Computed values

According to DFT (LDA), Hf2Se10SnV2 (P-3m1) has a density of states within about 0.4 eV of the Fermi energy of 0.461 states/eV per atom, a spin polarization near the Fermi level of 58.41 % and a largest local magnetic moment (spin contribution) of 1.203 μ_B.